LDA predicts that marcasite-type RuP2 in Pnnm has a bulk modulus B of 208 GPa.

Experiment gives AlP (F-43m) a bulk modulus of 95 GPa. RPBE+D3 predicts that wurtzite AlP in P63mc has a bulk modulus B of 86 GPa.